Simulation summary

| Compound | Space group | Case | Theory | Remark | Result |
|---|---|---|---|---|---|
| MgNi3O4 | Pm-3m | - | r²SCAN+U | - | frequency of the lowest-lying optic mode at the zone centre 186 cm^-1 |
| N5 Sc4 Ta1 | #166 | - | r2SCAN | - | shear modulus of elasticity 168 GPa; modulus of elasticity 408 GPa |
| Y2MgCu2 | P4/mbm | (110) surface | r2SCAN | - | specific surface energy 1.2 J/m² |
| C1 Ga1 Hf3 | #63 | (0 1 0) surface plane | r2SCAN | - | specific surface energy 2.2 J/m² |
| Co1 Cr1 | #123 | - | r2SCAN | - | heat of formation 0.2 eV per atom |
| Fe11 Rh5 | #123 | - | r2SCAN | - | maximum local magnetic moment 3.22 μ_B; net magnetization 2.14 T; abs(P(E_F)) 49 %; energetic preference for ferromagnetism over the lowest-lying alternative ordering 138 meV per magnetic atom |
| Al4 C1 N2 O1 | #121 | - | G₀W₀@r²SCAN | - | calculated direct bandgap E_g,dir (G0W0 with SOC) 4.25 eV; lowest direct bandgap relative to the fundamental bandgap (one-shot GW with spin-orbit interaction) 0.56 eV |
| Au6 Ga3 Sr2 | #167 | - | RPBE | −0.07 eV on another face | H adsorption energy (RPBE) 0.226 eV |
| Ba16Ag8Sc7GaO32 | I4/mmm | - | HSE06 | - | calculated E_gap 3.2 eV |
| Hg1 Mg2 S4 Zn1 | #121 | - | r²SCANh | - | heat of formation -1.1 eV per atom |
| Ge2 Mn1 O6 Sr1 | #15 | (1 1 -1) surface plane | r²SCAN+U | - | specific surface energy 0.9 J/m² |
| Ag16 Ge7 Hg8 Ir1 S32 | #1 | - | r2SCAN | - | atomic volume 23 Å³/atom |
| F10 Mg3 Tl4 | #139 | (0 0 1) surface plane | r2SCAN | - | specific surface energy 0.1 J/m² |
| MgSc5N6 | C2/m | (10-1) surface | r2SCAN | - | r2SCAN-calculated energy of nondissociative adsorption of H2 -0.07 eV |
| N1 Ta1 Zr1 | #129 | - | r2SCAN | - | ρ 10.96 g/cc; ΔE vs. competing phases 33 meV atom⁻¹; energy of cohesion 7.39 eV per atom; Fermi-level density of states 0.47 per eV per atom |
| ZrPd2Si2 | I4/mmm | - | r2SCAN | - | atomic volume 16 Å³/atom |
| KAgZrS3 | Cmcm | - | r2SCAN | - | bulk modulus 39 GPa |
| mercury(II) hydroxide fluoride | #19 | - | HSE06 | - | calculated direct gap E_g^dir 3.03 eV; calculated band gap including spin-orbit coupling 2.60 eV |
| Pd5TlAs | P4/mmm | (001) surface | r2SCAN | - | r2SCAN-calculated energy of nondissociative adsorption of H2S -0.64 eV |
| Pd4C | Pm-3m | - | r2SCAN | - | heat of formation 0.3 eV per atom |
| Al3 Ho1 | #221 | (2 1 1) surface plane | r2SCAN | - | E_vac − E_F 3.8 eV |
| BaLaGaO4 | P212121 | (103) surface | r2SCAN | with the NH3 split | E_ads (NH3, metal/metalloid ion site) -1.75 eV |
| As3 Be2 Ge2 P1 | #5 | - | HSE06 | - | calculated direct gap E_g^dir 1.71 eV; calculated band gap including spin-orbit coupling 1.24 eV |
| NiPtGe2 | P21/m | - | r²SCAN, harmonic | - | minimum optical phonon frequency at q = 0 (r2SCAN, imaginary given as negative) 78 cm^-1; r2SCAN wavenumber of the highest optical mode at Γ excluding the non-analytical term 266 cm^-1; r2SCAN minimum phonon frequency ω_min over cell-doubling modes (< 0 if imaginary) 54 cm^-1; largest-magnitude imaginary frequency in the r2SCAN phonon spectrum (shown as negative, 0 if none) 0 cm^-1; r²SCAN maximum phonon frequency ω_max 272 cm^-1; average phonon frequency ⟨ω⟩ calculated with r2SCAN 159 cm^-1 |